Computed values

Calculations on the (001) surface of CaSbSe₂F (P4/nmm) (terminated by Se over Sb) with r²SCAN+rVV10 yield a work function of 4.58 eV. Calculations on the (011) surface of MoTe₂O₇ (P2₁/c) (terminated by a half-occupied layer of O over Te, from the bulk band edges) with DFT (r2SCAN) yield an ionization energy of 7.92 eV. Calculations on the (211) surface of Mg₄P₆N₁₂Se (I4̄3m) (terminated by a half-occupied layer of N over 2 P, from the bulk band edges) with DFT (r2SCAN) yield an ionization energy of 7.39 eV. Calculations on the (001) surface of CrV₁₂Si₃ (Pmmm) (terminated by V₂Si over V and V₂Si) with DFT (r2SCAN) yield a work function of 4.54 eV.